formula  symmetry  case  method  calculated max. energy gap near E$_F$ [eV]  calculated electronic gap between occupied and empty levels [eV]  total magnetization of the cell [μ_B]  largest on-site spin moment [μ_B]
CuAsO$_4$  I$\bar{4}$, #82  neutral Cu antisite on the As site, simulation box of 24 atoms  DD-r2SCANH  2.071  2.071  4  0.835